HISS + transition-state theory with r²SCAN prefactors gives interstitial H in amorphous InGaZnO4 (mean over samples) (remark: a learned potential made the glass; the activation energy is too high, to judge by measurements) a lg(D / cm² s⁻¹) at 100 °C for q = +1 of -20.2, a lg(D / cm² s⁻¹) at 200 °C for q = +1 of -16.2, a lg(D / cm² s⁻¹) at 300 °C for q = +1 of -13.6 and a lg(D / cm² s⁻¹) at 400 °C for q = +1 of -11.8.